{"compound": "Ru_Si substitutional defect at the (131) twin boundary in C54-type TiSi₂", "system": "one solute atom per 0.73 nm², Miller indices for the setting with short a, intermediate b and long c", "method": "r2SCAN", "remark": "not checked against measurements", "change in ideal work of separation per segregant atom, Rice-Wang thermodynamic model, segregant remaining at its as-fractured site (negative if embrittling) [eV]": 0.60, "W_sep(segregated) − W_sep(clean), as-cleaved solute position [J/m²]": 0.13, "ΔE_seg,surf vs substitutional site in bulk TiSi₂, as-cleaved solute position, negative if bound [eV]": -0.84}
{"compound": "Si-site B at the commensurate tetragonal MoSi₂(110)/TiN(111) heterointerface, Ti-terminated on the TiN side", "system": "areal solute density 1/0.71 nm⁻², commensurate 4:9 surface cells, θ = 0.1°, ε(TiN) = 0.9%, 0.6%", "method": "r2SCAN", "remark": "this method missed its lab check; an idealized interface, with no sites tried inside the TiN; the conductor would break within itself first", "Rice-Wang change in cleavage work per impurity atom (negative when embrittling), impurity left on the TiN side of the cleaved interface [eV]": 1.15, "ΔW_sep (solute on the TiN fracture surface) [J/m²]": 0.26}
{"compound": "B at the Mo Σ3 (112) symmetric tilt GB with [11̄0] tilt axis (bcc)", "system": "solute concentration at the boundary of 1 atom/0.73 nm²", "method": "RPBE", "remark": "only its sign in r2SCAN was checked against measurements", "Rice-Wang change in work of separation per solute atom, solute at its most stable site on either fracture surface (negative if embrittling) [eV]": -0.80}
{"compound": "Pd at the (10-12)[1-210] symmetric tilt grain boundary in hcp Ru", "system": "one solute atom per 0.69 nm²", "method": "RPBE", "remark": "only its sign in r2SCAN was checked against measurements", "Rice-Wang change in work of separation per solute atom, solute at its most stable site on either fracture surface (negative if embrittling) [eV]": -0.98}